Computed values

rev-vdW-DF2//r2SCAN+rVV10 run on α-cristobalite SiO2(101) surface with 4.9 single silanol groups/nm², reaction Zr-O-H* + InMe3 → Zr-O-InMe2* + CH4 (next cycle's ligand exchange; following O-H* + ZrCl4 → O-ZrCl3* + HCl and then O-ZrCl3* + H2O → O-ZrCl2(OH)* + HCl and then O-ZrCl2(OH)* + H2O → O-ZrCl(OH)2* + HCl and then O-ZrCl(OH)2* + H2O → O-Zr(OH)3* + HCl; the grafted Zr is bonded to one O and one OH of the surface), 1.63 nm² cell (remark: not checked against measurements) finished: E(pre-reaction complex) − E(surface) − E(gas-phase reactant) = -0.75 eV